DFT results

[DFT-r2SCAN] ScHf2Zr4 (R-3m): E_form = 0.01 eV atom⁻¹
[DFT-r2SCAN] trigonal Ba6As4BiSb (P31m, trigonal): E_form = -1.23 eV atom⁻¹
[MACE-MPA-0 (machine-learned potential)] monoclinic Sn4Se3S2 (Cm, monoclinic): E_form = -0.38 eV atom⁻¹
[DFT (LDA)] cubic Zr4Cu4AlGa3 (P-43m, cubic) (remark: doubtful: it includes the strain energy of another functional's geometry): E_form = -0.40 eV atom⁻¹
[PET-OMAD-S (machine-learned potential)] monoclinic Na2LaSbTe2S2 (P2/m, monoclinic): E_form = -1.01 eV atom⁻¹
[r2SCAN+rVV10] Cs3Bi3S3TeSe2 (Cm) (remark: doubtful: it includes the strain energy of another functional's geometry): E_form = -0.90 eV atom⁻¹
[vdW-DF3-opt2] BaMg2Au4Zn (R-3m) (remark: doubtful: it includes the strain energy of another functional's geometry): E_form = -0.54 eV atom⁻¹
[vdW-DF2] D022 TaNi3 (I4/mmm) (remark: doubtful: it includes the strain energy of another functional's geometry): E_form = -0.27 eV atom⁻¹